At the r2SCAN meta-GGA level, VMo₇PdAu₃ (P4₂mc) (remark: the magnetic order is undecided) shows a largest atomic magnetic moment of 0.49 μ_B, a μ0M of 0.00 T, a magnitude of the spin polarization at the Fermi level of 0.00 % and an energy advantage of parallel spin alignment over the best alternative arrangement of -1 meV per magnetic atom.
According to r2SCAN+rVV10, Nb₄O₅ (P4₂/nmc) has a largest atomic magnetic moment of 0.17 μ_B, a μ0M of 0.00 T and an energy advantage of parallel spin alignment over the best alternative arrangement of -13 meV per magnetic atom.
At the r2SCAN meta-GGA level, KNiO (Fmmm) (remark: the magnetic order is undecided) shows a largest atomic magnetic moment of 0.88 μ_B and a μ0M of 0.20 T.
According to r2SCAN meta-GGA, lanthanum cobaltite (LaCoO₃) (P2₁/m) has a largest atomic magnetic moment of 0.98 μ_B and a μ0M of 0.00 T. In experiments on LaCoO3 (phase not stated), the saturation moment per atom is 0.12 μB (10 K, tensile-strained epitaxial film on LSAT(110), magnetization curve).